Calculated properties

compound & case & theory & Bader partial charge on the reacting W atom in the transition-state structure [e] & Bader partial charge on the reacting Si atom in the transition-state structure [e] & Bader partial charge on the reacting Cl atom in the transition-state structure [e] \\
\hline
bare W(110) slab & reaction SiMe2Cl2 → SiC2H6* + Cl* + Cl* (in which further bonds part too; SiMe2Cl2 = dichlorodimethylsilane), supercell area of 1.13 nm² & r2SCAN+rVV10 & 0.06 & 2.76 & -0.80 \\